DFT results

Crystal & Space group & System & Method & Remark & E_vac − E_VBM [eV] \\
\hline
beta-silyl rubidium & - & (100) facet, 13.8 Å film & DFT (PBEsol) & - & 4.51 \\
GaB3N3P & P3m1 & (11-20) facet, 5.8 Å film & r2SCAN+rVV10 & - & 5.00 \\
Mg2Pb3S3Se2 & R3m & (11-20) facet, 8.1 Å film & DFT (r2SCAN) & doubtful: the cells may differ in a second way, such as a distortion that only some of them made, so their differences needn't come from the stated change & 5.27 \\
B2PSb & R3m & (11-20) facet, 10.4 Å film & hybrid DFT (HSE06) & - & 5.05 \\
MgZn2P2 & - & (11-20) film, about 8 Å thick (on the ordered crystal's own axes), with Be for the outermost Zn & HISS+SOC & - & 5.58 \\
ordered ZnS0.2Te0.8 & Imm2 & (100) facet, 6.3 Å film & vdW-DF2 & - & 5.65 \\
CdAt2 & R-3m & sheet, 2 layers & rVV10 & - & 5.86 \\
Zr2TiS4Se2 & Cm & sheet, 1 layer & HSE03 & doubtful & 6.30 \\
BiAsSe3 & - & sheet & SCAN+rVV10 & doubtful & 5.97 \\
ZrSn4S2Se8 & Cm & sheet, 1 layer & r2SCAN+D3(BJ) & - & 6.21 \\
SrCoSeO6 & P312 & (11-20) facet, 7.3 Å film & DFT (PBEsol) & - & 6.19 \\
ordered Cd0.5Hg0.5Te & Pnma & (001) facet, 12.0 Å film & TASK & - & 4.77 \\
ordered GeS0.25Se0.75 & P2_1/m & sheet, 1 layer & sX-LDA & - & 5.11 \\
CuGaOS & P2_1/c & (001) facet, 14.7 Å film & hybrid DFT (HSE06) & - & 5.63 \\
SnTeS4 & - & sheet & DFT (PBEsol) & - & 5.93 \\
CsCl2 & C2/m & (010) surface, 7.1 Å film & hybrid DFT (HSE06) & - & 5.84 \\
ordered Mg0.4Cd0.6Se0.4Te0.6 & Imm2 & (100) facet, 6.7 Å film & DFT (r2SCAN) & doubtful: the cells may differ in a second way, such as a distortion that only some of them made, so their differences needn't come from the stated change & 5.61 \\
ScAuSnS2Se & Cmcm & (010) facet, 14.0 Å film & hybrid DFT (HSE06) & - & 5.26 \\
InSe3 & P1 & sheet, 1 layer & rVV10 & - & 5.14 \\
LiLuSTe & P3m1 & (11-20) surface, 8.2 Å film & r2SCAN+D3(BJ)+SOC & - & 5.47 \\
alpha-gadolinium(III) sulfide & - & (001) facet, 7.5 Å film & hybrid DFT (HSE06) & - & 7.40 \\
Cd2ZnS2Te & Imm2 & (010) facet, 6.3 Å film & DFT (r2SCAN) & - & 5.30 \\
Rb2H2Te & C2/c & (010) facet, 5.9 Å film & DFT (PBEsol) & - & 3.37 \\
InMnGaF6 & P312 & (11-20) facet, 5.4 Å film & hybrid DFT (HSE06) & - & 6.70 \\
ordered Mg0.5Zn0.5Sn2O3 & Cm & sheet, 1 layer & HSE06+D3 & doubtful & 5.60 \\
Na5H4F & C2/m & (110) facet, 9.5 Å film & optB88-vdW & - & 4.13 \\
Mg2MnI6 & P-31m & sheet, 1 layer & rVV10 & - & 5.89 \\
ordered GaP0.2As0.8 & Imm2 & (100) facet, 4.0 Å film & DFT (PBEsol) & - & 5.28 \\
orthorhombic calcium zirconium trioxide & - & (001) facet, 5.6 Å film & hybrid DFT (HSE06) & - & 6.54 \\
ordered InP0.75As0.25 & P3m1 & (11-20) facet, 4.2 Å film & PBEsol+D3(BJ) & - & 5.44 \\
CdClI & - & sheet & hybrid DFT (HSE06) & - & 7.14 \\
HgZn2SSe2 & Cm & (010) facet, 6.0 Å film & SCAN+rVV10 & - & 5.90 \\